DFT results

rev-vdW-DF2 run on adsorbed MoOCl4 on bare Rh(111), not dissociated, surface concentration 1.01E14 cm-2 (remark: at best metastable, as a reacted form is lower in r2SCAN+rVV10) finished: shortest bond from adsorbate Mo to surface Rh = 2.65 Å
r²SCAN run on glassy InGaZnO4, O atom (bonded to 1 In and 2 Ga; 3.58 Å from the defect) at an O vacancy (charge +2; the missing O was bonded to 1 In, 1 Ga and 2 Zn; nearest metals Ga at 2.0 Å, Zn at 2.1 Å, Zn at 2.2 Å, In at 2.4 Å and Ga at 3.5 Å) (remark: such values missed their lab check; a learned potential made the glass) finished: quadrupole coupling C_Q of ¹⁷O = 5.07 MHz, field-gradient asymmetry η = 0.39
ωB97X-D3(BJ) run on gaseous AlH2(tBu)⁺, doublet, cation of: (tert-butyl)dihydridoaluminium finished: Al-H distance (center to ligand) = 1.557 Å, Al-C distance (center to ligand) = 2.174 Å, C-Al-H angle = 109 degrees, H-Al-H angle = 142 degrees
HSE06 on r2SCAN geometries run on amorphous In-Ga-Zn oxide (In:Ga:Zn = 3:1:2), O atom (bonded to 3 In and 1 Zn at 1.90 to 2.27 Å), defect-free, quenched sample 6 (remark: such values missed their lab check; a learned potential made the glass; the sign means little, as η is near 1) finished: quadrupole coupling C_Q of ¹⁷O = -1.61 MHz
ωB97M-V/SMD//B3LYP-D4 run on aqueous reaction H2O + H16Si10 (SMILES [SiH2]1[SiH]2[SiH2][SiH]3[SiH2][SiH]1[SiH2][SiH]([SiH2]2)[SiH2]3) → H16OSi10 (SMILES O[Si]12[SiH2][SiH]3[SiH2][SiH]([SiH2][SiH]([SiH2]3)[SiH2]1)[SiH2]2) + H2, solutes in molecular (undissociated) form, 1 M in pure water, implicit solvation only (remark: checked against only a few measurements) finished: Gibbs energy of reaction at 25 °C = -37.4 kJ/mol, electronic energy of reaction = -24.8 kJ/mol
transition-state theory on rev-vdW-DF2//r2SCAN+rVV10 run on NH2/NH-terminated amorphous Si3N4 (4.3 NH2/nm², 4.3 NH/nm²), reaction Ru(PhEt)(Et-chd) → Ru(PhEt)* + Et-chd (Ru(PhEt)(Et-chd) = (1-ethyl-1,4-cyclohexadiene)(ethylbenzene)ruthenium) at a full inhibitor layer of acetylacetone (enol) (bound by Hacac + NH2* → C5H7O2* + NH3; 3.4 per nm²), less one molecule per cell,, surface cell area 1.16 nm², p = 10 Pa (remark: not checked against measurements; from a constrained structure, not a true saddle; its edge-sharing tetrahedra may be unusually reactive; one patch of a glass that a learned potential made; the slab has a lower form; with estimated vibrations) finished: log10 of the net rate per site in s⁻¹, ignoring competing reactions (150 °C) = -22.3, log10 of the net rate per site in s⁻¹, ignoring competing reactions (250 °C) = -17.0, log10 of the net rate per site in s⁻¹, ignoring competing reactions (350 °C) = -13.5
LAK on r2SCAN geometries run on Si (Fd-3m) with Sb on 0.781% of the Si sites (3.9×10²⁰ cm⁻³), periodic array of neutral dopants, at the undoped r2SCAN lattice, no spin-orbit coupling (remark: the same calculation in HSE06 missed its lab check) finished: Fermi level above the valence band edge = 1.277 eV, optical effective mass of the electrons = 0.342 m_e, unscreened plasma energy = 1.25 eV
r2SCAN+rVV10 run on gallium- and scandium-doped Pca2_1 Hf0.5Zr0.5O2 with the two dopants on 6.25% and 6.25% of the cation sites respectively and 3.12% of the O sites vacant for charge compensation, fully relaxed, single Hf14Zr14Ga2Sc2O62 SQS (remark: a more distorted form of the stress-free polar phase is lower) finished: volume per cation site = 33.41 Å³, mean polar displacement of the anions from their fluorite sites = 0.245 Å